First-principles data

At the DFT (r2SCAN) level, LaYSc$_{2}$Cu$_{4}$O$_{8}$ (C2/m, no. 12) shows an energy relative to the composition-weighted average of YScCu$_{2}$O$_{4}$ and LaScCu$_{2}$O$_{4}$ in their P$\bar{3}$m1 forms of 0.624 meV per atom.